HfSnO3 (R-3), carriers: holes; a thermal average over PBEsol's bands (fitted to HSE06's); hole transport effective mass m*_σ from HSE06 bands 0.567 m_0
CuBTe2 (#122), carriers: holes; a thermal average over PBEsol's bands (fitted to HSE06's, with spin-orbit coupling); hole transport effective mass m*_σ from HSE06 bands 0.336 m_0
ordered W0.5Mo0.5Se2 (#187), carriers: holes; a thermal average over PBEsol's bands (fitted to HSE06's, with spin-orbit coupling); hole transport effective mass m*_σ from HSE06 bands 0.537 m_0
PtZrGe (#216), carriers: holes; a thermal average over PBEsol's bands (fitted to HSE06's, with spin-orbit coupling); hole transport effective mass m*_σ from HSE06 bands 0.709 m_0
MoS2 (#194); a thermal average over PBEsol's bands (fitted to HSE06's); hole transport effective mass m*_σ from HSE06 bands 0.649 m_0
ZnGa2GeAs4 (I-42m), carriers: both; a thermal average over PBEsol's bands (fitted to HSE06's, with spin-orbit coupling); hole transport effective mass m*_σ from HSE06 bands 0.388 m_0
wurtzite AlP, carriers: holes; a thermal average over PBEsol's bands (fitted to HSE06's, with spin-orbit coupling); hole transport effective mass m*_σ from HSE06 bands 1.003 m_0
Al2InSb3 (#36); a thermal average over PBEsol's bands (fitted to HSE06's, with spin-orbit coupling); hole transport effective mass m*_σ from HSE06 bands 0.329 m_0